DFT results

crystal & space group & system & method & remark & result \\
\hline
monoclinic ZrO2 & P21/c & interstitial Zr, charge +1, spin 1/2, about C1 symmetry, nucleus: Zr with 7 O at 2.13 to 2.44 Å and 2 Zr at 2.57 to 2.76 Å, part of the defect and with the most spin & hybrid DFT (HSE06) & not checked against measurements & quadrupole interaction constant eQV_zz/h for zirconium-91 -52.8 MHz; quadrupolar asymmetry parameter ηQ 0.43 \\
HfZrO4 & Pc, no. 7 & aluminum dopant on a zirconium site, polar orthorhombic phase, Hf and Zr in alternate (001) planes, charge 0, spin 1/2, about C1 symmetry, nucleus: Zr with 7 O at 2.00 to 2.47 Å, 2.47 Å from the atom with the most spin & DD-PBE0 on HSE06 geometries & a lower, rearranged state exists & quadrupole interaction constant eQV_zz/h for zirconium-91 -39.2 MHz; ∫(ρ↑ − ρ↓) dV over the atom's Voronoi cell -0.007 electrons \\